Computed values

Crystal & Space group & Method & Largest shear piezoelectric strain constant [pC/N] \\
\hline
F6InSb & #148 & a symmetry test for piezoelectricity & 0.0 \\